Q: What does HSE06+D3(BJ) give for NiAl3Te4Br4 (P1, No. 1)?
A: The magnetic moment is 0.08 μB/atom.

Q: What does r²SCAN give for HfFeMnSi2 (I-4m2, No. 119)?
A: The magnetic moment is 0.71 μB/atom.

Task: estimate the HSEsol result for the GaCuMn (11-20) surface (P-6m2, No. 187) (10.2 Å film).
Answer: magnetic moment 1.33 μB/atom

Q: What does HSE06 give for the CrRbCl3 (110) surface (C2/c, No. 15) (12.0 Å film) (remark: not the ground state)?
A: The magnetic moment is 0.80 μB/atom.

Q: What does PBEsol+SOC give for a (10-10) thin film of SnCo (about 10 Å thick, with Pb for the outermost Sn)?
A: The magnetic moment is 0.03 μB/atom.

Task: estimate the LDA result for the (110) surface of MgSc3Fe2 (P4/mmm) (11.0 Å film) (remark: doubtful: the result may owe much to the strain of another method's geometry).
Answer: magnetic moment 0.43 μB/atom

Q: What does LDA give for Ni2Co4Fe (Cm, No. 8)?
A: The magnetic moment is 1.39 μB/atom.

Q: What does BEEF-vdW give for the (100) surface of TaCo3 (I4/mmm) (7.2 Å film)?
A: The magnetic moment is 0.61 μB/atom.

Task: estimate the r²SCAN result for Cu5Ni4 (I4/mmm, No. 139).
Answer: magnetic moment 0.19 μB/atom

Q: What does HSE12s give for TlFe2Se2 (I4/mmm, No. 139)?
A: The magnetic moment is 1.40 μB/atom.

Q: What does r²SCAN give for Fe4ZrSiGe (Cmmm, No. 65)?
A: The magnetic moment is 1.36 μB/atom.

Task: estimate the r²SCAN+D3(BJ) result for a freestanding sheet of SnVHf2S8 (P2/m, No. 10) (2 layers).
Answer: magnetic moment 0.08 μB/atom

Q: What does HISS give for the Ni2PtCoFe2 (110) surface (P4mm, No. 99) (7.3 Å film)?
A: The magnetic moment is 1.74 μB/atom.

Task: estimate the HSE06 result for the CoYSb2 (100) surface (P4/nmm, No. 129) (8.5 Å film).
Answer: magnetic moment 0.43 μB/atom

Task: estimate the r²SCAN result for GaPdPr (Pnma, No. 62).
Answer: magnetic moment 0.76 μB/atom

Task: estimate the HSE12 result for a (001) thin film of niobium metal (about 14 Å thick, with Ti for the outermost Nb).
Answer: magnetic moment 0.73 μB/atom

Task: estimate the r²SCAN result for the (001) surface of ZnVO3 (P-1) (5.0 Å film).
Answer: magnetic moment 0.20 μB/atom

Q: What does r²SCAN give for the NiInF6 (10-10) surface (R-3, No. 148) (5.8 Å film)?
A: The magnetic moment is 0.25 μB/atom.

Task: estimate the HSE12s result for the MoZnF6 (11-20) surface (R-3, No. 148) (7.8 Å film).
Answer: magnetic moment 0.25 μB/atom

Q: What does HSE06 give for Au4VSc (P4/mmm, No. 123)?
A: The magnetic moment is 0.41 μB/atom.

Task: estimate the HSEsol result for the VCaAs2O8 (100) surface (C2/m, No. 12) (8.0 Å film).
Answer: magnetic moment 0.08 μB/atom

Task: estimate the optPBE-vdW result for the PdPtCo3 (11-20) surface (R3m, No. 160) (7.9 Å film).
Answer: magnetic moment 1.23 μB/atom

Task: estimate the r²SCAN result for Co5Cr (P1, No. 1) (remark: doubtful).
Answer: magnetic moment 0.92 μB/atom

Q: What does SCAN+rVV10 give for InAu2Tm2 (P4/mbm, No. 127)?
A: The magnetic moment is 0.67 μB/atom.

Q: What does HSE06 give for the double perovskite IrLa2MgO6 (010) surface (5.6 Å film)?
A: The magnetic moment is 0.10 μB/atom.

Task: estimate the HSE06+SOC result for AmCl3 (P63/m).
Answer: magnetic moment 1.33 μB/atom

Task: estimate the optB86b-vdW result for GaMn2Mo (Fm-3m, No. 225) (remark: doubtful).
Answer: magnetic moment 1.21 μB/atom

Task: estimate the r²SCAN+rVV10+SOC result for a freestanding sheet of brucite-type H2CoO2 (3 layers).
Answer: magnetic moment 0.60 μB/atom

Task: estimate the r²SCAN+rVV10 result for HMnCl3 (P-1) (remark: not the ground state).
Answer: magnetic moment 1.00 μB/atom

Q: What does HSE06 give for LiNd2O3H (Immm)?
A: The magnetic moment is 0.86 μB/atom.

Task: estimate the HSE06 result for Mn2Fe3Co2 (C2/m).
Answer: magnetic moment 2.85 μB/atom

Q: What does optPBE-vdW give for the MnY2AsO8 (100) surface (I-4m2, No. 119) (3.5 Å film)?
A: The magnetic moment is 0.17 μB/atom.